Calculated properties

According to HSE06 hybrid DFT, a Si dangling bond (backed by three Si, a centre of the Pb family) with Al in place of the Si near the interface of Si(001)/SiO2 interface, model 3 (0.9 Å into the Si from interface 1) (remark: one site in one model; a hybrid's energy for a metal is a doubtful reference; not checked against measurements) has a passivation reaction energy (negative if exothermic) exchanging atoms with fcc Al and Si (Fermi level at mid-gap of Si) of 0.02 eV.